Calculated properties

tetragonal Pb2CGe (P-4m2), phosphorus at the germanium position (P(Ge)), 12.5% P doping / DFT (PBEsol) / length of lattice vector a 4.049 Å / c-axis length 5.997 Å / average distance from the impurity site to the 4 nearest atoms 2.656 Å / relative change in volume per atom -0.572 %
tetragonal SnGeTe2 (P4/mmm) / DFT (PBEsol) / length of lattice vector a 4.309 Å / c-axis length 6.098 Å / volumetric mass density 6.548 g/cm³ / average nearest-neighbor distance ⟨dNN⟩ 3.047 Å / minimum interatomic distance 3.047 Å
Cu3Sn (P63/mmc), Zn substituting for Sn, 1 in 6 / r2SCAN meta-GGA / length of lattice vector a 5.442 Å / c-axis length 4.273 Å / average distance from the impurity site to the 12 nearest atoms 2.635 Å / relative change in volume per atom -2.427 %
monoclinic GaAlIn2Se2Te2 (Pm) / PBE+D3(BJ) / length of lattice vector a 6.998 Å / cell length b 4.030 Å / c-axis length 8.680 Å / volumetric mass density 5.206 g/cm³ / average nearest-neighbor distance ⟨dNN⟩ 2.584 Å / interaxial angle β in the conventional cell 105.5 °